scission of SiH3N(CH3)2* into N(CH3)2* and SiH3* on Si-terminated MoSi2 (112) in its tetragonal form, precovered with 6.5 Br atoms per nm², simulation cell of 1.24 nm² in the surface plane
functional: optB88-vdW//rev-vdW-DF2
remark: the same calculation in rev-vdW-DF2 missed its lab check on clean surfaces' barriers; the layer has a lower arrangement that the search missed; the barrier may be too high, as the path starts above the reactants' lowest state; the surface itself rearranges
E_TS − E(gas-phase reactant): 1.28 eV
ΔE_a,app (covered − clean), with gas-phase reference states: 2.11 eV

one adsorbed Au atom on the bare (110) surface of InAs
functional: transition-state theory on PBEsol with r2SCAN+rVV10's prefactor
remark: the same calculation in r2SCAN+rVV10 missed its lab check on barriers; the search for paths was incomplete; the adatom is metastable, as it's lower once it enters or rearranges the surface; only a scale, as the barrier is under 3 kT
site-to-site jump frequency per path along the easiest direction at 25 °C: 1.9e+11 s⁻¹
site-to-site jump frequency per path along the easiest direction at 100 °C: 2.7e+11 s⁻¹
site-to-site jump frequency per path along the easiest direction at 250 °C: 4.1e+11 s⁻¹
site-to-site jump frequency per path along the easiest direction at 400 °C: 5.2e+11 s⁻¹